According to DSH, In at the Ca position ($\mathrm{In_{Ca}}$) (site 3 of 3) in breyite (CaSiO$_{3}$) (P$\bar{1}$) (1 in 6) has a calculated energy gap between occupied and unoccupied states of 2.973 eV, a M$_{tot}$ per cell of 1 Bohr magnetons and a highest spin magnetic moment among all atomic sites of 0.250 Bohr magnetons. At the DFT (PBEsol) level, In at the Cd position ($\mathrm{In_{Cd}}$) (site 2 of 2) in CdZn$_{3}$O$_{4}$ (Pm) (1 in 4) shows a calculated energy gap between occupied and unoccupied states of 0.000 eV. According to r²SCAN+rVV10, Se substituting for O (5-fold site) in Sr2NiPoO6 (C2/m) (1 in 18) has a calculated energy gap between occupied and unoccupied states of 0.146 eV. According to rSCAN, Si substituting for N (site 3 of 4) in Sc5GaN6 (P4/mmm) (16.7% Si) has a calculated energy gap between occupied and unoccupied states of 0.000 eV.